Mo3TiSe8 (space group P-6m2), neutral H in an interstitial position (H_i), 36-atom supercell, referenced to the pure elements | PET-OMAD-S (machine-learned potential) (remark: doubtful: it includes the strain energy of another functional's geometry) | formation enthalpy: -0.38 eV
strontium aluminum niobate (space group Fm-3m), substitutional Au impurity at the Al site (Au_Al), 1 of 4 replaced | MS-PBEl (remark: doubtful: it includes the strain energy of another functional's geometry) | substitutional energy: 10.18 eV